Calculated properties

Compound, Symmetry, Case, Method, Remark, Result
BaCaAg4S4, C2/m, -, AM05, -, calculated smallest valence-to-conduction band gap at the same k-point 0.728 eV
V2Co3Ni, Cmmm, at a pressure of 10 GPa, PBEsol, without LO-TO splitting, highest optical phonon frequency at Γ 332 cm⁻¹
Mg4SeTe3, I-42m, "(001) in-plane biaxial strain of +1.6%, no out-of-plane cell relaxation", HSE06, -, calculated Eg 2.95 eV
SrCa2O3, P-3m1, -, v2-sregTM, -, conduction-band effective mass 0.54 mₑ
Ag2In2SeSTe2, P1, -, r2SCAN, -, calculated Eg 0.55 eV
GaCl2I, C2/m, at a pressure of 1.5 GPa, HSE06+D3, -, lattice parameter a 11.47 Å; b lattice parameter 7.196 Å; length of lattice vector c 7.194 Å; ρ 3.601 g/cc; mean distance to the closest neighbouring atom 2.251 Å; shortest I nearest-neighbour distance 2.456 Å
SbH, Aem2, -, HSEsol, -, calculated Eg 0.00 eV
Sc2HfTe4, Cmmm, -, HSE06, -, heat of formation -1.21 eV/atom
SnSi3O8, Cmmm, constrained to the GeSi3O8 lattice, HSE06, -, calculated Eg 6.67 eV
Cd3MgS2Se2, P3m1, -, PET-OMat-S (machine-learned potential), -, elastic stiffness constant C44 14.61 GPa; νH 0.348; polycrystalline P-wave velocity 3.986 km s⁻¹; transverse wave speed cT in a polycrystalline solid 1.925 km s⁻¹; Debye temperature from elastic constants 214.0 K
Au2HgSnS3Te, Cm, -, HSE06, doubtful, calculated smallest valence-to-conduction band gap at the same k-point 0.749 eV
AuInSb, P3m1, -, HSEsol+SOC, -, calculated Eg 0.00 eV
MoN, P63/mmc, "+1% [0001] uniaxial strain, lateral dimensions fixed", HSE12s, without LO-TO splitting, highest optical phonon frequency at Γ 645 cm⁻¹
CrMo3Ru2, R-3m, under biaxial strain of -1.2% in the (11-20) plane, r2SCAN, -, frequency of the lowest Γ-point optical mode (negative values denote imaginary frequencies) 81.11 cm⁻¹
CS2, Cmce, -, HSE06+D3, -, frequency of the lowest Γ-point optical mode (negative values denote imaginary frequencies) 26.50 cm⁻¹
TaCuAl, P4/nmm, -, r2SCAN, -, "near-Fermi-level density of states (DOS, window half-width ≈ 0.2 eV) 0.495 states/eV per atom; isotropically averaged Drude plasma energy 4.625 eV; in-plane Drude plasma frequency 5.236 eV; Drude ħω_p (c-axis component) 3.060 eV; ρ0λ averaged over transport directions 12.17 10⁻¹⁶ Ω m²; basal-plane ρλ 9.640 10⁻¹⁶ Ω m²"